compound  space group  system  method  remark  result  measured
CaBiO3  R3  at 15 GPa  PBEsol  -  static dielectric constant 15.9  -
Na5LiO6  No. 155  -  PBEsol  -  formation energy -1.05 eV per atom  -
SnSi7C8  No. 115  -  r²SCAN  without LO-TO splitting  highest zone-center phonon 935 cm⁻¹  -
Ca2LaTaSe6  No. 148  -  PET-OMat-S (machine-learned potential)  -  bulk modulus 50 GPa  -
In2SnTe3S2  No. 1  -  HSE06  doubtful: it includes the strain energy of another functional's geometry  formation energy -0.32 eV per atom  -
Ta2Fe  No. 164  at 2.5 GPa  PBEsol+SOC  -  theoretical band gap 0.00 eV  -
Zr3GeO8  No. 215  cell parameters taken from Zr3SnO8  LDA  -  theoretical smallest direct gap 3.962 eV  -
V2HfWS8  No. 25  -  PBEsol+DMFT  -  largest lasting moment of a d shell in the paramagnet 0.790 μB; largest instantaneous moment of a d shell 1.879 μB; mass enhancement of the quasiparticles 1.649  -
Zr2S3Se  No. 164  -  r²SCAN  -  electron effective mass 0.52 electron masses  -
In5GaAs2Sb4  C2  +4.5% biaxial strain in the (001) plane  r²SCAN  -  longest distance from As to its first shell of neighbours 2.743 Å; strain normal to the (001) plane -3.598 %  -
Mg2AsP7  No. 1  (001) biaxial strain, ε = +1%  HSE06  -  theoretical band gap 1.10 eV  -
Cd3Mg2SSe4  No. 160  -  PBEsol  doubtful  static dielectric constant 9.2  -
MgHfIrZn  No. 216  cell parameters taken from MgTiIrZn  WC  -  density of states within about 0.2 eV of the Fermi level 0.529 states/eV per atom; mean Fermi velocity 4.890 10⁵ m/s  -
Cu2GeS2Te  Imm2  -  SevenNet-l3i5 (machine-learned potential)  -  bulk modulus 61 GPa  -
GeSiC2  No. 160  -  LAK  -  theoretical band gap 2.19 eV  -
TiV6Ga  No. 38  cell parameters taken from TiNb6Ga  HSE06  -  theoretical band gap 0.00 eV  -
ZrNbMo  No. 156  -  HSE06  -  density of states within about 0.2 eV of the Fermi level 0.674 states/eV per atom; mean Fermi velocity 5.545 10⁵ m/s  -
In3Ga2Al2P7  No. 160  -  PBEsol  -  transverse speed of sound in a polycrystal 3.167 km/s; elastic Debye temperature 372.5 K  -
In2NP  No. 156  -  PET-OMat-S (machine-learned potential)  -  lowest optical phonon at the zone centre (negative if imaginary) 29.32 cm⁻¹  -
K2CaMgAs2  P-4m2  -  HSE06  -  elastic constant C33 43.53 GPa; elastic constant C44 11.04 GPa; Poisson's ratio (Hill average) 0.253; longitudinal speed of sound in a polycrystal 4.221 km/s; transverse speed of sound in a polycrystal 2.427 km/s; elastic Debye temperature 258.2 K  -
hexagonal Mn3Ge  No. 194  (0001) biaxial strain, ε = +2.4%  LDA+SOC  -  theoretical band gap 0.00 eV  unstrained Mn3Ge (phase not stated): band gap = 0 eV (a metal, no gap)
calcia  -  -3% [110] uniaxial strain  rigid-ion Morse (force field)  -  lowest optical phonon at the zone centre (negative if imaginary) 381.4 cm⁻¹  -
HP-bismuth trioxide  -  biaxially strained by +1.6% in the (0001) plane, cell otherwise fixed  HSE06  -  theoretical band gap 2.76 eV  unstrained Bi2O3 (phase not stated): band gap = 2.8 eV (300 K, direct)
Zr3SSe5  No. 156  at 1 GPa  r²SCAN+D3(BJ)  -  change in volume -2.950 %  -